BHCl2(ads) → BHCl(ads) + Cl(ads) on the Ir(111) surface; rev-vdW-DF2; boron-chlorine distance in the activated complex (bond being broken): 2.31 Å; imaginary frequency of the transition state (magnitude, rigid slab): 147 1/cm; net charge on the adsorbate at the saddle point (Bader partitioning): -0.18 e; ZPE correction to the forward barrier: -0.02 eV
BCl* + * → B* + Cl* on Rh(111), with * a surface site; rev-vdW-DF2; boron-chlorine distance in the activated complex (bond being broken): 2.25 Å; imaginary frequency of the transition state (magnitude, rigid slab): 139 1/cm; net charge on the adsorbate at the saddle point (Bader partitioning): 0.05 e; ZPE correction to the forward barrier: -0.02 eV